a Si dangling bond (backed by two Si and one O) near the interface of HfSiO4 on Si(001), 0.7 Å into the Si from interface 1, the upper (001) face of Si against HfSiO4, total charge 0, reaction: Si• + H2 → Si-H + H; DFT-HSE06 (remark: one path at one site in one model; the released atom ends up bonded, not free; this method missed its lab check); forward reaction barrier 0.68 eV
regular Al-O bond near the interface of Al2O3 on GaN(0001), 1.6 Å into the amorphous Al2O3 from interface 1, the Ga face, (0001), of GaN against Al2O3, total charge 0, reaction: Al-O + H2O → Al-OH + H-O; r²SCAN+rVV10 (remark: one path at one site in one model; the bonds that change differ from those named; a higher saddle may be missing; more than one step, with one saddle converged; not checked against measurements); forward reaction barrier 1.10 eV; reverse energy barrier 0.58 eV
oxygen vacancy close to the Si(001)–SiO2 interface in structural model 2, 1.4 Å into the amorphous SiO2 from interface 1, total charge 0, reaction: Si-Si + H2O → Si-OH + H-Si; DFT-HSE06 (remark: one path at one site in one model; the reactants have a lower arrangement; not checked against measurements); forward reaction barrier 1.24 eV; reaction energy -1.00 eV
V_N near the interfaces of Si3N4 on polar-terminated GaN, 0.8 Å into the GaN from interface 2, the N face, (000-1), of GaN against Si3N4, total charge +2, reaction: H in the N vacancy → the vacancy + H on a nearby anion; DFT-r2SCAN (remark: one path at one site in one model; not checked against measurements); forward reaction barrier 1.80 eV; reverse energy barrier 3.43 eV; reaction energy -1.64 eV
Si dangling bond bonded to two C atoms and one N atom near the interface between nitrided SiO2 and 4H-SiC(11-20), 0.6 Å into the 4H-SiC from interface 2, total charge -1, reaction: Si-H + H in a bond of the channel → bare Si + H2; DFT-HSE06 (remark: one path at one site in one model; the bonds that change differ from those named; this method missed its lab check); forward reaction barrier 1.56 eV; reverse energy barrier 0.52 eV; reaction energy 1.05 eV
a regular Zn-O bond near the interface of amorphous HfO2 on amorphous InGaZn4O7, 1.9 Å into the amorphous InGaZn4O7 from interface 2, total charge 0, reaction: Zn-O + H2 → Zn-H + H-O; DFT-r2SCAN (remark: one path at one site in one model; may include a change elsewhere in the stack; not checked against measurements); forward reaction barrier 0.76 eV; reverse energy barrier 0.16 eV; reaction energy 0.60 eV
N-Si2Ga dangling bond near the polar Al0.25Ga0.75N/Si3N4 interfaces, 1.1 Å into the amorphous Si3N4 from interface 1, the metal face, (0001), of Al0.25Ga0.75N against Si3N4, total charge 0, reaction: N-H + H′2 → N-H′ + HH′; HISS (remark: one path at one site in one model; an end point may not be fully relaxed; more than one step, with one saddle converged; the path dips below its start; not checked against measurements); forward reaction barrier 1.87 eV
a Ga dangling bond (backed by three N) near the interface of SiO2 on GaN(1-100), 0.7 Å into the GaN from interface 1, total charge 0, reaction: Ga• + H2 → Ga-H + H; RPBE (remark: one path at one site in one model; a doubtful saddle; no saddle lies above both ends; not checked against measurements); forward reaction barrier 1.09 eV
SiO2 on Si0.75Ge0.25(001) pseudomorphic to Si, Si dangling bond (backed by two Si and one Ge, a model of the Pb1 centre) near the interface, 1.0 Å into the Si0.75Ge0.25 from interface 1, total charge 0, reaction: Si-H + H2O → Si-OH + H2; RPBE (remark: one path at one site in one model; not checked against measurements); forward reaction barrier 1.98 eV
a Ge dangling bond (backed by two Ge and one O) near the interface of SiO2 on Ge(001), 0.6 Å into the Ge from interface 1, total charge 0, reaction: Ge-H → bare Ge + H in a nearby bond; DFT-HSE06 (remark: one path at one site in one model; not checked against measurements); forward reaction barrier 1.94 eV; reverse energy barrier 0.63 eV; reaction energy 1.31 eV
near-interface oxygen vacancy in a-HfO2/a-SiO2, structural model 2, 1.2 Å into the amorphous SiO2 from interface 1, total charge 0, reaction: Si-Si + a free H atom → Si• + H-Si, or a bridge of H; RPBE (remark: one path at one site in one model; not checked against measurements); forward reaction barrier 0.15 eV; reverse energy barrier 0.66 eV; reaction energy -0.51 eV
oxygen vacancy (V_O) close to the interface between amorphous Al2O3 and amorphous In3GaZn2O8, 2.6 Å into the amorphous In3GaZn2O8 from interface 1, total charge +1, reaction: H in the O vacancy → the vacancy + H on a nearby anion; HISS (remark: one path at one site in one model; an end point may not be fully relaxed; more than one step, with one saddle converged; not checked against measurements); forward reaction barrier 1.59 eV
near-interface oxygen vacancy in a-SiO2/a-InGaZnO4, structural model 2, 6.6 Å into the amorphous InGaZnO4 from interface 1, total charge +1, reaction: H in the O vacancy → the vacancy + H on a nearby anion; DFT-HSE06 (remark: one path at one site in one model; not checked against measurements); forward reaction barrier 1.42 eV
Si dangling bond back-bonded to two N and one O near the Si2N2O/Si(001) interface, 3.4 Å into the amorphous Si2N2O from interface 2, total charge 0, reaction: Si-H + H2O → Si-OH + H2; RPBE (remark: one path at one site in one model; not checked against measurements); forward reaction barrier 1.77 eV; reverse energy barrier 2.15 eV; reaction energy -0.38 eV
Si4O5N2 on Si(001), Si dangling bond (backed by three Si, a model of the Pb1 centre) near the interface, 1.0 Å into the Si from interface 2, total charge 0, reaction: among the atoms of Si-F + H2O, a step that breaks Si-F and Si-O and forms Si-O and Si-F; HISS (remark: one path at one site in one model; a more direct path may be much lower; not checked against measurements); forward reaction barrier 2.55 eV; reverse energy barrier 1.59 eV
near-interface regular Hf–O bond, a-HfO2 on a-In2O3, 2.0 Å into the amorphous HfO2 from interface 1, total charge 0, reaction: Hf-O + H2O → Hf-OH + H-O; DFT-r2SCAN (remark: one path at one site in one model; the bonds that change differ from those named; may include a change elsewhere in the stack; not checked against measurements); forward reaction barrier 1.32 eV; reverse energy barrier 1.36 eV; reaction energy -0.05 eV
oxygen vacancy (V_O) close to the interface between amorphous HfO2 and amorphous InGa3Zn2O8, 2.0 Å into the amorphous HfO2 from interface 2, total charge +2, reaction: H in the O vacancy + H on a nearby anion → the vacancy + H2; HISS (remark: one path at one site in one model; the reactants have a lower arrangement; not checked against measurements); forward reaction barrier 1.04 eV; reaction energy 0.91 eV
near-interface oxygen vacancy at the Al2O3/In0.5Ga0.5As(001) interface with cation termination, 0.1 Å into the In0.5Ga0.5As from interface 1, the upper cation-terminated (001) face of In0.5Ga0.5As against Al2O3, total charge +2, reaction: H in the O vacancy + H on a nearby anion → the vacancy + H2; HISS (remark: one path at one site in one model; not checked against measurements); forward reaction barrier 1.67 eV
oxygen atom at a regular site near the amorphous Al2O3/amorphous InGaZn4O7 interface, 2.1 Å into the amorphous Al2O3 from interface 2, total charge +1, reaction: O-H → H on another O, sought towards the channel's middle; DFT-HSE06 (remark: one path at one site in one model; not checked against measurements); forward reaction barrier 0.17 eV
interfacial Si dangling bond with two Si and one Ge neighbours at SiO2 on Si0.5Ge0.5(001) coherently strained to Si, 0.8 Å into the Si0.5Ge0.5 from interface 2, total charge 0, reaction: Si• + H2O → Si-OH + H; LC-ωPBE (remark: one path at one site in one model; the bonds that change differ from those named; the released atom ends up bonded, not free; an end point may not be fully relaxed; not checked against measurements); forward reaction barrier 1.11 eV; reverse energy barrier 1.52 eV; reaction energy -0.42 eV
a Ga dangling bond (backed by three N) near the interface of Al2O3 on Al0.25Ga0.75N(0001), 0.9 Å into the Al0.25Ga0.75N from interface 1, the Ga face, (0001), of Al0.25Ga0.75N against Al2O3, total charge 0, reaction: Ga• + HF → Ga-F + H; RPBE (remark: one path at one site in one model; the released atom ends up bonded, not free; the reactants have a lower arrangement; not checked against measurements); forward reaction barrier 0.82 eV; reaction energy 0.43 eV
O vacancy in the near-interface region of amorphous Al2O3 on (001)-oriented bixbyite In2O3, 1.2 Å into the amorphous Al2O3 from interface 1, total charge +1, reaction: H in the O vacancy → the vacancy + H on a nearby anion; DFT-HSE06 (remark: one path at one site in one model; may include a change elsewhere in the stack; not checked against measurements); forward reaction barrier 1.46 eV; reverse energy barrier 0.54 eV; reaction energy 0.92 eV
undercoordinated In with one dangling bond, two bonds to As and one to O near the interface of HfO2-capped, In-terminated InAs(001), 0.3 Å into the InAs from interface 1, the upper cation-terminated (001) face of InAs against HfO2, total charge 0, reaction: In-H → bare In + H in a nearby bond; DFT-HSE06 (remark: one path at one site in one model; the bonds that change differ from those named; not checked against measurements); forward reaction barrier 1.40 eV; reverse energy barrier 0.23 eV; reaction energy 1.18 eV
V_O near the interface of amorphous HfO2 deposited on monolayer WS2, 2.1 Å into the amorphous HfO2 from interface 1, total charge +1, reaction: H in the O vacancy → the vacancy + H on a nearby anion; r²SCAN+rVV10 (remark: one path at one site in one model; not checked against measurements); forward reaction barrier 2.51 eV
oxygen vacancy (V_O) close to the interface between amorphous HfO2 and amorphous InGaZnO4, 0.5 Å into the amorphous InGaZnO4 from interface 2, total charge +2, reaction: H in the O vacancy + H on a nearby anion → the vacancy + H2; HISS (remark: one path at one site in one model; the reactants have a lower arrangement; not checked against measurements); forward reaction barrier 0.70 eV; reaction energy 0.42 eV
oxygen vacancy near the HfO2/Ge(001) interface, 0.4 Å into the amorphous HfO2 from interface 1, the upper (001) face of Ge against HfO2, total charge +1, reaction: H in the O vacancy → the vacancy + H on a nearby anion; DFT-r2SCAN (remark: one path at one site in one model; may include a change elsewhere in the stack; not checked against measurements); forward reaction barrier 0.68 eV; reverse energy barrier 1.83 eV; reaction energy -1.15 eV
regular Si-O bond near the interface of orthorhombic Hf0.5Zr0.5O2(100) on amorphous SiO2, 0.6 Å into the amorphous SiO2 from interface 1, total charge 0, reaction: Si-O + H2 → Si-H + H-O; DFT-HSE06 (remark: one path at one site in one model; may include a change elsewhere in the stack; not checked against measurements); forward reaction barrier 2.73 eV; reverse energy barrier 0.67 eV; reaction energy 2.07 eV
oxygen vacancy (V_O) close to the interface between amorphous La2O3 and amorphous HfO2, 0.5 Å into the amorphous La2O3 from interface 1, total charge +1, reaction: H in the O vacancy → the vacancy + H on a nearby anion; DFT-r2SCAN (remark: one path at one site in one model; may include a change elsewhere in the stack; a lower spin state wasn't relaxed; not checked against measurements); forward reaction barrier 3.02 eV; reverse energy barrier 0.46 eV; reaction energy 2.55 eV
V_O near the interface of amorphous HfO2 deposited on monolayer MoS2, 1.1 Å into the amorphous HfO2 from interface 1, total charge +2, reaction: H in the O vacancy + H on a nearby anion → the vacancy + H2; r²SCAN+rVV10 (remark: one path at one site in one model; may include a change elsewhere in the stack; the reactants have a lower arrangement; not checked against measurements); forward reaction barrier 1.08 eV; reaction energy -0.04 eV